{"formula": "V_S–P_S vacancy–substitution complex, coplanar, in isolated monolayer 2H-MoS2", "xc": "r2SCAN+rVV10 + spin-orbit coupling", "remark": "such values missed their lab check", "ε(0/1+) − Ev [eV]": -0.27, "Ec − ε(0/1+) [eV]": 2.00, "charge-state transition energy E(+1/0) on the absolute vacuum scale [eV]": -6.40, "ε(1-/0) − Ev [eV]": 0.63, "Ec − ε(1-/0) [eV]": 1.10, "charge-state transition energy E(0/-1) on the absolute vacuum scale [eV]": -5.49}